DFT results

| Compound | Space group | Theory | Result |
|---|---|---|---|
| ZrTiCo2Ni12 | I4/mmm, #139 | PET-OMat-S (machine-learned potential) | G_Hill 78.83 GPa; Hill Young's modulus E_H 207.0 GPa; highest zone-center phonon frequency of the computed cell 268.6 cm⁻¹; Poisson's ratio (Hill) 0.313; longitudinal wave speed c_L in a polycrystal 5.813 km s⁻¹; isotropic aggregate V_S 3.032 km s⁻¹ |
| Ta8B3P | P422, #89 | PET-MAD-S 1.6 (machine-learned potential) | G_Hill 145.7 GPa; Hill Young's modulus E_H 356.6 GPa; highest zone-center phonon frequency of the computed cell 568.9 cm⁻¹; ΔE_mix vs. I4/mcm Ta2B and I4/mcm Ta2P -41.86 meV atom⁻¹; Poisson's ratio (Hill) 0.224; longitudinal wave speed c_L in a polycrystal 5.239 km s⁻¹ |
| AuBiAs | P2_13, #198 | PET-MAD-S 1.6 (machine-learned potential) | G_Hill 22.21 GPa; Hill Young's modulus E_H 60.74 GPa; elastic stiffness c11 108.4 GPa; elastic stiffness c12 60.08 GPa; elastic stiffness c44 21.01 GPa; Poisson's ratio (Hill) 0.367 |
| strontium telluride | P6_3/mmc, #194 | SevenNet-l3i5 (machine-learned potential) | G_Hill 14.99 GPa; Hill Young's modulus E_H 38.58 GPa; elastic stiffness c11 45.33 GPa; elastic stiffness c12 21.61 GPa; elastic stiffness c13 19.60 GPa; elastic stiffness c33 60.30 GPa |
| BaTiBi3 | P6_3/mmc, #194 | PET-OMAD-S (machine-learned potential) | G_Hill 15.50 GPa; Hill Young's modulus E_H 41.72 GPa; elastic stiffness c11 62.54 GPa; elastic stiffness c12 36.43 GPa; elastic stiffness c13 37.27 GPa; elastic stiffness c33 58.48 GPa |
| Zr2NbPd | P4/mmm, #123 | PET-OMAD-S (machine-learned potential) | G_Hill 37.58 GPa; Hill Young's modulus E_H 102.6 GPa; elastic stiffness c11 163.6 GPa; elastic stiffness c12 123.2 GPa; elastic stiffness c13 99.88 GPa; elastic stiffness c33 169.5 GPa |
| Ni3RhAg2Cu6 | I4mm | SevenNet-0 (machine-learned potential) | G_Hill 37.57 GPa; Hill Young's modulus E_H 104.0 GPa; highest zone-center phonon frequency of the computed cell 255.1 cm⁻¹; ΔE_mix vs. P4/mmm Rh2AgCu3 and P4/mmm Ni2AgCu3 -5.656 meV atom⁻¹; Poisson's ratio (Hill) 0.384; longitudinal wave speed c_L in a polycrystal 4.604 km s⁻¹ |
| Ca3PClI2 | P4/mmm, #123 | WC | G_Hill 22.85 GPa; Hill Young's modulus E_H 56.77 GPa; elastic stiffness c11 90.33 GPa; elastic stiffness c12 14.95 GPa; elastic stiffness c13 9.90 GPa; elastic stiffness c33 80.98 GPa |